Formula & Symmetry & Case & Theory & Result \\
\hline
Zn$_2$Co$_3$ & R-3m, No. 166 & ↑↓↑↓ spin stacking of (11-20) planes & DFT-PBEsol & magnetization M 0.00 μ_B/atom \\
Cd3ZnSe2Te2 & P3m1 & -4.5% uniaxial strain along [0001] & DFT-PBE & length of lattice vector a 4.514 Å; lattice parameter c 13.98 Å; ρ 5.491 g/cm3; average nearest-neighbor distance ⟨d$_{NN}$⟩ 2.659 Å; minimum first-shell coordination distance d$_{min}$ of Zn 2.449 Å; d$_{max}$ from Zn to its first coordination shell 2.663 Å \\
SiO2 & Ima2 & +3% shear strain between [001] and [100] & DFT-PBE & average nearest-neighbor distance ⟨d$_{NN}$⟩ 1.631 Å; minimum first-shell coordination distance d$_{min}$ of Si 1.625 Å; d$_{max}$ from Si to its first coordination shell 1.642 Å \\
PtZrSe$_4$ & P2/c, No. 13 & - & PBE+D3(BJ) & min. optical phonon freq. at Γ (imag. as negative) -55.48 cm⁻¹ \\